Task: estimate the DFT-LDA result for the (100) facet of Nb-Ru compound NbRu₃ in I4/mmm (7.7 Å slab).
Answer: mean density of states in a window of roughly ±0.2 eV centred on EF 1.185 states/eV per atom

Q: What does r2SCAN meta-GGA give for NbRu5 in Cmmm?
A: The mean density of states in a window of roughly ±0.2 eV centred on EF is 0.993 states/eV per atom.

Q: What does HSE06 hybrid DFT give for the (112̄0) facet of lanthanum aluminum silicide (LaAlSi₂) in P3̄m1 (10.4 Å slab)?
A: The mean density of states in a window of roughly ±0.2 eV centred on EF is 0.266 states/eV per atom.

Q: What does HSE06 hybrid DFT give for cubic zirconium(III) nitride (001) (9.1 Å slab)?
A: The mean density of states in a window of roughly ±0.2 eV centred on EF is 0.362 states/eV per atom.

Task: estimate the r2SCAN meta-GGA result for a (110) film of W-Rh compound WRh₈ (roughly 11 Å in thickness, corresponding to a {100} face of the cubic parent).
Answer: mean density of states in a window of roughly ±0.2 eV centred on EF 1.138 states/eV per atom

Task: estimate the BEEF-vdW result for a (001) film of La3RhSe2 (about 9 Å thick (on the ordered crystal's own axes), with Te for the outermost Se).
Answer: mean density of states in a window of roughly ±0.2 eV centred on EF 0.864 states/eV per atom

Q: What does WC give for a (110) film of Mg-Zn-Ga compound Mg₄ZnGa (~12 Å thick, outermost Ga replaced by Al)?
A: The mean density of states in a window of roughly ±0.2 eV centred on EF is 0.468 states/eV per atom.

Q: What does MS1 give for the (100) surface of W2RuNi in I4/mmm (5.7 Å film)?
A: The mean density of states in a window of roughly ±0.2 eV centred on EF is 0.931 states/eV per atom.

Q: What does rVV10 give for manganese disulphide in P3̄m1?
A: The mean density of states in a window of roughly ±0.2 eV centred on EF is 0.359 states/eV per atom, the Fermi-surface average of vF is 2.204 10⁵ m/s, the spin polarization near the Fermi level is -43.30 %, the maximum spin magnetic moment on a single atom is 2.850 Bohr magnetons, the MAE (positive for easy axis) is -0.034 meV per atom and the magnetocrystalline anisotropy energy per unit volume (positive values favor an easy axis) is -0.306 MJ/m³.
In the lab, MnS2 (pyrite, Pa-3) shows an ordered moment of 5 μB (for Mn).

Task: estimate the GGA-PBEsol result for a (110) film of molybdenum(IV) oxide (~10 Å thick, outermost O replaced by S).
Answer: mean density of states in a window of roughly ±0.2 eV centred on EF 0.553 states/eV per atom

Task: estimate the GGA-PBEsol result for the (10-10) surface of Sc3NiGa3Ge2 in P-62m (5.7 Å film).
Answer: mean density of states in a window of roughly ±0.2 eV centred on EF 0.392 states/eV per atom

Q: What does HSE06 hybrid DFT give for Zr2PdSi2 in Immm?
A: The mean density of states in a window of roughly ±0.2 eV centred on EF is 0.444 states/eV per atom.